Calculated properties

Within ωB97M-V//ωB97X-D3(BJ) (ωB97X-V for some structures), the gas-phase oxidative addition MoCp(CO)(NO) + SiH2Cl2 → Mo(SiH2Cl)CpCl(CO)(NO) (remark: this method missed its lab check on transition metals' reaction enthalpies) is found to have an enthalpy change from reactants to products at 298 K of -119.7 kJ mol⁻¹, a ΔrG(100 °C, 1 bar) of -50.5 kJ mol⁻¹, a ΔrG(200 °C, 1 bar) of -31.7 kJ mol⁻¹, a ΔrG(300 °C, 1 bar) of -13.0 kJ mol⁻¹ and a ΔrG(400 °C, 1 bar) of 5.6 kJ mol⁻¹.

the gas-phase reaction Si(NMe2)3(OtBu) → Si(NMe2)3(OH) + Me2C=CH2 was studied in r2SCAN-D4//PBE0-D3(BJ) (remark: not checked against measurements), where its reaction enthalpy change, ΔH_rxn (298 K) equals 62.4 kJ mol⁻¹.

the gas-phase reaction BH2(OSiMe3) → BH + SiMe3(OH) was studied in ωB97M-V//PBE0-D3(BJ) (remark: not checked against measurements), where its reaction enthalpy change, ΔH_rxn (298 K) equals 492.4 kJ mol⁻¹, its Gibbs free energy of reaction at 298 K and 1 bar equals 450 kJ mol⁻¹, its Gibbs free energy of reaction at 500 K and 1 bar equals 419 kJ mol⁻¹ and its Gibbs free energy of reaction at 700 K and 1 bar equals 389 kJ mol⁻¹.

the ligand-exchange pathway from AlH(CH3)2 + SiH2Cl2 to Al(CH3)2Cl + SiH3Cl in the gas phase was studied in PBE0-D3(BJ)//ωB97X-D3(BJ) (remark: not checked against measurements), where its enthalpy change from reactants to products at 298 K equals -78.2 kJ mol⁻¹.